compound & space group & case & theory & density of states within about 0.4 eV of the Fermi level [states/eV per atom] \\
\hline
trigonal tantalum silicide (TaSi2) & P3212, trigonal & Sb(Si) center, 1 in 18 & TASK & 0.263 \\
hexagonal ordered MoAs0.5P0.5 & P-6m2, hexagonal & W(Mo) center, 1 in 18 & v2-sregTM & 0.444 \\
hexagonal titanium cobalt phosphide (TiCo6P4) & P-6m2, hexagonal & S(P) center (6-fold site), 1 in 12 & r²SCAN+rVV10 & 0.779 \\
monoclinic gold gallium telluride (Au2GaTe3) & Cc, monoclinic & I(Te) center (site 3 of 3), 1 in 18 & DFT (PBEsol) & 0.353 \\